formula	space group	functional	remark	undoped conductivity over relaxation time (best conducting, 300 K) [×10¹⁸ per Ω m s]	undoped conductivity over relaxation time (best conducting, 600 K) [×10¹⁸ per Ω m s]	undoped conductivity over relaxation time (best conducting, 900 K) [×10¹⁸ per Ω m s]	undoped conductivity over relaxation time (second, 300 K) [×10¹⁸ per Ω m s]	undoped conductivity over relaxation time (second, 600 K) [×10¹⁸ per Ω m s]	undoped conductivity over relaxation time (second, 900 K) [×10¹⁸ per Ω m s]
Cu3AsSe2S2	C2	r2SCAN + SOC	The undoped crystal's own electrons and holes change the coefficient by 10 μV/K or more up to 10²¹ per cm³ at 300 K, up to 10²¹ at 600 K and up to 10²¹ at 900 K, and the second set's often at heavier doping and lower temperature too. Those values hang on the overlap, and on giving electrons and holes the same relaxation time. r2SCAN can close a real gap. HSE06 gives these bands a gap of 0.21 eV	31	35	43	30	35	43